First-principles data

IrCo2 (P-3m1) (+2.4% uniaxial strain along [0001]) was studied in r²SCAN (remark: not the ground state), where its net magnetic moment equals 1.45 μB/atom. A two-dimensional (2D) nanosheet of arsenic tritelluride (As2Te3) (+1.5% uniaxial strain along a shortest lattice vector) was studied in r²SCAN, where its ionization energy equals 4.94 eV.